First-principles data

formula	method	specific interfacial energy [J/m2]
ZrGa2/diamond(111) metal-semiconductor junction	DFT (r2SCAN)	3.03
ScSi on Si(111), with segregated Er	DFT (r2SCAN)	0.34
TaC/diamond(111) metal-semiconductor junction	DFT (r2SCAN)	3.83
Hf5Ga3/SiGe(001) metal-semiconductor junction	DFT (r2SCAN)	0.39
ZrC/SiGe(001) metal-semiconductor junction	DFT (r2SCAN)	1.03
Hf2Si/Ga2AsP(110) metal-semiconductor junction	DFT (r2SCAN)	0.75
YPb3/AlGaSb2(001) metal-semiconductor junction	DFT (r2SCAN)	-0.05
TiAl2/Ge(110) metal-semiconductor junction	DFT (r2SCAN)	1.01
La5Si3/Si(001) metal-semiconductor junction, with segregated Se	DFT (r2SCAN)	-0.57
LaPt5/CdZnTe2(001) metal-semiconductor junction	DFT (r2SCAN)	0.24
IrTe2/SiGe(110) metal-semiconductor junction	DFT (r2SCAN)	0.27
CoGa/c-BN(001) metal-semiconductor junction	DFT (r2SCAN)	4.41
W5Si3 on Si(111), with segregated Cl	DFT (r2SCAN)	1.22
LaS/β-Ga2O3(001) metal-semiconductor junction	DFT (r2SCAN)	-1.33
Pd/AlGaN2(0001) metal-semiconductor junction	DFT (r2SCAN)	0.02
HfSi/Si(001) metal-semiconductor junction, with segregated C	DFT (r2SCAN)	1.72
NbIr/AlN(000-1) metal-semiconductor junction	DFT (r2SCAN)	2.05
Ti2Ga/InP(110) metal-semiconductor junction	DFT (r2SCAN)	0.23
LuSi/Si(110) metal-semiconductor junction, with segregated Pt	DFT (r2SCAN)	0.27
YIr2 on 4H-SiC(0001)	DFT (r2SCAN)	1.82
Nb5Si3/Si(001) metal-semiconductor junction, with segregated Ti	DFT (r2SCAN)	1.18
Pd3B/GaN(0001) metal-semiconductor junction	DFT (r2SCAN)	1.40
Al/BAs(110) metal-semiconductor junction	DFT (r2SCAN)	0.95
HfNi2Ga/SiGe(001) metal-semiconductor junction	DFT (r2SCAN)	0.55